Calculated properties

PBEsol on rescaled r²SCAN geometries gives a free-standing 1.91 nm thick (110) film of OsAl (space group Pm-3m) (9 atomic layers, 300 K, current along [001]) (remark: not checked against measurements) a width-normalized ballistic conductance of 27.6 G₀/nm, an area-normalized ballistic conductance of 1.12 ×10¹⁵ S/m², a ballistic G/A as a fraction of the bulk value of 0.886 and a ratio of electrical conductivity to that of the bulk for a common constant relaxation time of 0.687.

PW6B95-D3(BJ)//ωB97X-D3(BJ) gives gaseous Ir(CH3CH2O)F5 (remark: the doublet is spin-contaminated, so the true gap may be twice this; strong spin-orbit coupling is left out) an energy of the doublet relative to the quartet of 32.1 kJ mol⁻¹.

DFT (r2SCAN) predicts that HfO$_2$ in the polar orthorhombic Pca2_1 structure with Sr replacing 3.12% of the cations and O vacancies on 1.56% (compensating) and 1.56% (uncompensated) of the O sites (at zero stress, single quasirandom Hf$_{31}$SrO$_{62}$ supercell without domain walls, tensor axes: 1 long axis, 3 along P (P = 0 in fluorite)) (remark: not checked against measurements) has an elastic constant C$_{11}$ of 363 GPa, an elastic constant C$_{22}$ of 382 GPa, an elastic constant C$_{33}$ of 380 GPa, an elastic constant C$_{23}$ of 124 GPa, an elastic constant C$_{13}$ of 108 GPa and an elastic constant C$_{12}$ of 139 GPa.

PBEsol on r²SCAN+rVV10 geometries gives the 6-cation-layer brookite TiO$_2$(010) slab in vacuum (HF adsorbed on both surfaces at 2 per 47 Å² each, indexed to lattice parameters 9.2, 5.4 and 5.1 Å) (remark: not checked against measurements) a specific surface energy (mean of both faces, relative to the crystal and free HF at 0 K) of 0.0 J m-2 and a binding energy per adsorbed HF relative to the pristine film (negative for favorable binding) of -1.402 eV.

harmonic transition-state theory on rev-vdW-DF2 gives the reaction Zr(CH3)* + H* → Zr* + CH4* on Si-terminated ZrSi2(021) (axes c < a < b) (remark: this method missed its lab check on barriers; only an estimate, as no saddle converged) a log10 of the site-normalized forward rate constant in s⁻¹ at unit coverages, 200 °C of 2.1, a log10 of the site-normalized forward rate constant in s⁻¹ at unit coverages, 300 °C of 3.9, a log10 of the site-normalized forward rate constant in s⁻¹ at unit coverages, 400 °C of 5.1 and a log10 of the site-normalized backward rate constant in s⁻¹ at unit coverages, 300 °C of 6.2.

r²SCAN+rVV10 predicts that the reaction Mg* + F* + CH3COOH(g) → Mg(CH3COO)* + HF(g) at a top Mg atom (originally bonded to 5 F) on (110) surface of MgF$_2$ (1.58 nm² surface cell) (remark: not checked against measurements) has a ligand uptake energy (negative = exothermic) of -0.46 eV.

DD-PBE0 predicts that interstitial hydrogen in amorphous indium aluminum zinc oxide (In:Al:Zn = 3:1:2) (mean over samples, Fermi level at the conduction band minimum, against ½H$_2$) (remark: a learned potential made the glass; not checked against measurements) has a defect formation energy at the lowest-energy site, q = +1 of -0.74 eV and a ΔE$_f$(q = -1) at the lowest-energy site, with q = -1 limited to the hydride of 0.34 eV.

optB88-vdW//rev-vdW-DF2 gives COOH on Ru(10-15) with 0.6 p-cymene nm⁻² preadsorbed (1.69 nm² cell, cymene: p-cymene) (remark: the same calculation in rev-vdW-DF2 missed its lab check on clean surfaces; the search may have missed a lower arrangement of the layer; the clean surface's cell may differ in width) a change in E$_{ads}$ with respect to the pristine surface (positive = less strongly bound) of -0.05 eV.

CCSD(T)//ωB97X-D3(BJ) predicts that gaseous SnEtCl3 (name: trichloro(ethyl)tin) (remark: not checked against measurements) has a vertical ionization energy of 10.84 eV, an adiabatic ionization energy of 9.98 eV, a VEA of 0.28 eV, an adiabatic electron affinity of 1.68 eV and a VDE of the anion of 3.10 eV.

r²SCAN+rVV10 predicts that the band of the antisymmetric N-H stretch of weakly hydrogen-bonded NH2 bonded to Si (one mode per cell) at the reacting site after the step N-H* + Ru(EtCp)(dmpd) → N-Ru(EtCp)* + Hdmpd (dmpd = 2,4-dimethylpentadienyl) on β-Si$_3$N$_4$(0001) with surface densities of 6.0 nm⁻² for NH$_2$ and 6.0 nm⁻² for NH (cell area 1.5 nm²) (remark: such values missed their lab check in r2SCAN+rVV10; the product may have lower forms) has a harmonic normal-mode frequency of 3590 cm^-1 and a harmonic wavenumber after deuteration (H → D) of 2644 cm^-1.

DD-PBE0 on HSE06 geometries gives a Zr–Al defect pair (Zr$_{Si}$–Al$_{Si}$) in alpha-quartz SiO$_2$ (charge 0, spin 1/2, about C1 symmetry, nucleus: Si with 4 O at 1.60 to 1.62 Å, 4.78 Å from the atom with the most spin) (remark: HSE06, which gave the structure, may spread the hole too far) a net spin within the atom's Voronoi cell of 0.000 electrons.

binary-encounter-Bethe (BEB) theory on G0W0 levels//ωB97X-D3(BJ) predicts that gaseous Ir(OH) (name: hydroxoiridium) (remark: not checked against measurements) has a total cross section for ionization by electron impact at 10 eV of 0.392 Å², a total cross section for ionization by electron impact at 12 eV of 1.31 Å², a total cross section for ionization by electron impact at 15 eV of 2.78 Å², a total cross section for ionization by electron impact at 20 eV of 4.89 Å², a total cross section for ionization by electron impact at 30 eV of 7.43 Å² and a total cross section for ionization by electron impact at 50 eV of 9.30 Å².

r²SCAN-D4//ωB97X-D3(BJ) predicts that the gas-phase DEA channel LaCl$_2$(NiPr$_2$) + e⁻ → LaCl$_2$ + NiPr$_2$⁻ (remark: not checked against measurements) has a thermochemical onset at 0 K of 2.87 eV.

DFT (LDA) gives a bilayer of BiTeCl (Te-Bi-Cl from the bottom) on BiTeCl (Cl-Bi-Te from the bottom) in AcB BaC stacking (anion positions in capital letters, lowest atomic plane first) (remark: not checked against measurements) an energy of this stacking minus that of AcB CbA stacking of 91.56 meV per unit cell and a distance from the top atomic plane of the lower layer to the bottom atomic plane of the upper layer of 3.876 Å.

HSE06-D3(BJ)//r²SCAN+rVV10 gives the reaction O-H* + ZrI4 → O-ZrI3* + HI (first ligand exchange) on hydroxylated α-Al2O3(0001), with 15.3 bridging OH per nm² (1.37 nm² cell) (remark: r2SCAN+rVV10 missed its lab check on barriers; a higher saddle may lie on the way; a lower path may exist) an activation energy from the adsorbed state of 1.87 eV, an energy of the activated complex with the isolated reactants taken as zero of -1.59 eV and a reverse activation energy relative to the adsorbed products of 0.80 eV.

DD-r²SCAN gives a Na–Al defect pair (Na$_{Zn}$–Al$_{Zn}$) in zinc-blende ZnS (lowest-energy configuration for each charge state) (remark: not checked against measurements) a V$_{rel}$ (q = 0) of 12.0 Å3, a (dE_f/dε_∥)_min over orientations, (001) biaxial strain, tension positive, q = 0 of -56 meV/%, a max. slope of formation energy vs. (001) biaxial tensile strain across orientational variants of the defect, charge 0 of -44 meV/%, a strain derivative of the defect formation energy for uniaxial stress along [110] (tensile strain positive), charge state 0, minimum over defect orientations of -33 meV/% and a rate of change of the formation energy with uniaxial-stress tensile strain along [110], q = 0, highest value over orientations of -21 meV/%.

BEEF-vdW on rescaled rev-vdW-DF2 geometries gives subsurface interstitial Cl under the Si-terminated IrSi(011) surface (axes b < a < c, 1.3 Cl atoms/nm², most stable site up to 2.15 Å deep) (remark: the same calculation in rev-vdW-DF2 missed its lab check on pure metals; a host atom moved far off its site; metastable, as a structure with a displaced host atom lies over 1 eV lower) an E$_{abs}$ of Cl (gas ref. HCl − 0.5 H$_2$, exothermic negative) of 5.41 eV and a relative energy vs. surface Cl of 6.76 eV.

HISS gives a vacancy–N defect pair (V$_{Zn}$–N$_{O}$) in B4 ZnO (total magnetic moment 0 μB for q = +3 and 1 μB for q = +2, metastable configuration at q = +2) (remark: it has rearranged away from the named sites; the same atoms are lower as another defect; one charge is never the lowest (negative U); from an extrapolated curve; such barriers missed their lab check, and real ones can be far lower) a classical electron capture barrier at charge +3 from the configuration coordinate diagram of 0.00 eV, an electron capture barrier from Marcus theory (initial charge state +3) of 0.00 eV and a nonradiative hole capture barrier in the Marcus approximation, charge state +2 before capture of 0.00 eV.

LDA on PBEsol geometries gives randomly distributed Si_Al substitutional defects in NiAl (space group No. 221) (50% of Al sites, equivalent to 25.0 per 100 total lattice sites) a density of states at the Fermi level of 0.26 states/(eV atom).

optB86b-vdW on r²SCAN geometries predicts that Y diffusing by the vacancy mechanism in TaB$_2$ (space group No. 191) (Ta-site substitutional–vacancy pair, vacancy also on the Ta site) (remark: not checked against measurements) has a binding energy of the solute–vacancy pair (positive values mean binding) of 0.00 eV.

ωB97X-D3(BJ) gives the vapor-phase conversion of NbBr$_5$ and SiCl$_4$ into NbBr$_4$Cl and SiBrCl$_3$ by exchange of ligands a length of the reacting Nb–Br bond in the first reactant of 2.45 Å, a Mayer bond order of the reacting Nb-Br bond in the first reactant of 1.16, a Hirshfeld partial charge on the Nb atom of the first reactant of 0.61 e, a reacting Si-Cl bond distance in reactant 2 of 2.02 Å, a Mayer bond order of the reacting Si-Cl bond in the second reactant of 1.25 and a Hirshfeld atomic charge q(Si) in the second reactant of 0.34 e.

DFT-PBEsol predicts that HfO$_2$ (polar orthorhombic, No. 29) doped with La on 3.12% of cation sites and H on 1.56% of anion sites (at zero stress, single quasirandom Hf$_{31}$LaO$_{63}$H supercell without domain walls, tensor axes: 1 long axis, 3 along P (P = 0 in fluorite)) (remark: not checked against measurements) has an elastic constant C$_{11}$ of 375 GPa, an elastic constant C$_{22}$ of 387 GPa, an elastic constant C$_{33}$ of 377 GPa, an elastic constant C$_{23}$ of 130 GPa, an elastic constant C$_{13}$ of 115 GPa and an elastic constant C$_{12}$ of 149 GPa.

rev-vdW-DF2 predicts that the elementary step NH$_3$* ⟶ NH$_2$* + H* on an Ir(211) surface precovered with hexafluoroacetylacetonate at 1.6 nm⁻² (1.82 nm² cell, hfac: hexafluoroacetylacetonate) has a N-H bond length in the transition state (breaking bond) of 1.38 Å, an absolute value of the transition-state imaginary frequency, frozen slab of 1138 cm^-1, a q$_{ads}$(TS), net Bader charge of 0.07 e and a ZPE correction to the forward barrier of -0.19 eV.

DFT (r2SCAN) gives an O atom (bonded to 3 Ga; 3.68 Å from the defect) at interstitial H (charge -1; as a hydroxyl; nearest metals Ga at 2.3 Å, Ga at 2.4 Å, Ga at 2.6 Å, Ga at 2.7 Å and Zn at 3.1 Å) in a-GaZnO (Ga:Zn = 5:1) (remark: such values missed their lab check; a learned potential made the glass; metals trap two of the electrons) a nuclear quadrupole coupling constant C_Q of ¹⁷O of 5.68 MHz and a quadrupole asymmetry parameter η of 0.38.

r²SCAN+rVV10 gives perovskite-type BaTiO$_3$ with 2 In on the Ti sublattice and 1 vacancy on the O sublattice per 8 formula units (stress-free P1 cell, most stable ordering found, pseudocubic frame with a ≤ b ≤ c) (remark: this method missed its lab check) a soft-mode frequency along the a axis of 252 cm^-1, an ω$_{soft}$ (E ∥ b) of 252 cm^-1, an ω$_{soft}$ (E ∥ c) of 224 cm^-1, a fractional soft-mode contribution to ε$_{ion}$ along a of 0.18, a fraction of the b-axis ionic permittivity due to the soft mode of 0.20 and a fraction of the c-axis ionic permittivity due to the soft mode of 0.29.

DFT (r2SCAN) gives W substituting for Cu at the Σ5 (310)[001] symmetric tilt grain boundary in θ-CuAl2 (1.1 solute atoms per nm²) (remark: not checked against measurements; may include another fault beside the boundary) a segregation energy at the most favorable site relative to the corresponding bulk CuAl$_2$ site, negative if segregating of -0.30 eV.

DD-r²SCAN predicts that a Fe dopant on an Al site (Fe$_{Al}$) in zinc-blende AlAs (space group No. 216) (lowest-energy configuration for each charge state) (remark: not checked against measurements) has a triply degenerate eigenvalue of the elastic dipole tensor (q = 0, > 0 for dilatation of the crystal) of -0.1 eV.

r²SCAN+rVV10//rev-vdW-DF2 predicts that the SiIN(C(CH$_3$)(NCH$_3$))(CH$_3$) adsorbate on Co–Si-terminated CoSi$_2$(110) (remark: the same calculation in rev-vdW-DF2 missed its lab check) has a formation energy relative to CH$_4$(g), NH$_3$(g), SiH$_4$(g), HI(g) and H$_2$(g) of 1.82 eV.

hybrid DFT (HSE06) predicts that Ga_Si near the interface of the SiO$_2$-capped polar faces of GaN (a-SiO$_2$/GaN(0001) Ga-face, interface 1, 3.5 Å into the a-SiO$_2$, site bonded to 4 O) (remark: one site in one model; shallow levels aren't counted) has a stable charge state q at E$_F$ = E$_V$ (GaN) of 0.00 e and a charge state with the lowest formation energy for E$_F$ at the CBM of GaN of -1 e.

ωB97M-V//ωB97X-D3(BJ) predicts that the gas-phase oxidative addition Rh(hfac)(CO)2 + N2H4 → Rh(hfac)(NH2)2(CO)2 (hfac: hexafluoroacetylacetonate) (remark: spin-contaminated) has a κ$_{Eck}$ at 100 °C for the highest-lying TS of 1.2, a κ$_{Eck}$ at 200 °C for the highest-lying TS of 1.1, a κ$_{Eck}$ at 300 °C for the highest-lying TS of 1.1 and a κ$_{Eck}$ at 400 °C for the highest-lying TS of 1.1.

ωB97M-V/C-PCM//B3LYP-D4 gives the aqueous cleavage of the Si-O bond of Si(CH$_3$)$_2$-O in the ring Si(CH$_3$)$_2$O(SiH$_2$O) (a cluster model of a low-k organosilicate) by HF (3 additional explicit water molecules, 1 M etchant, associative mechanism) (remark: this method missed its lab check) a relative Gibbs energy of the pre-reactive complex (25 °C, separated reactants as zero) of 26.2 kJ mol⁻¹ and a G$_{rel}$ of the product complex (25 °C, reference: infinitely separated reactants) of -93.2 kJ mol⁻¹.

HSE06 on r²SCAN geometries gives an H atom (of a hydroxyl; nearest O at 0.976 and 1.90 Å; its O has Zn at 1.97 Å (which has 4 O), Zn at 2.19 Å (5 O)) at interstitial H (charge -1; as a hydroxyl; nearest metals Zn at 2.4 Å, Zn at 2.5 Å, Zn at 2.5 Å, Zn at 2.5 Å and In at 3.1 Å) in a-InZnO (In:Zn = 1:2) (remark: such values missed their lab check, which had only other elements; a learned potential made the glass; it may ionize in a larger cell; metals trap two of the electrons, and in HSE06 such forms are almost never as stable as charge +1; includes a lasting rearrangement of the glass) a nuclear quadrupole coupling constant C_Q of ²H of 0.262 MHz and a quadrupole asymmetry parameter η of 0.07.